Computed values

crystal	space group	case	method	remark	magnetic moment [μB per atom]
orthorhombic CCrN2V2	Fmmm, #69	(001) biaxial strain, ε = +0.5%	r2SCAN	doubtful	0.00